Crystal; System; Method; Remark; ΔE_mix vs. isostructural 2D SnSiSSe3 and 2D SnSiSTe3 [meV/atom]
Sn2Si2S2Te3Se3; sheet; r²SCAN; doubtful: it includes the strain energy of another functional's geometry; 12.17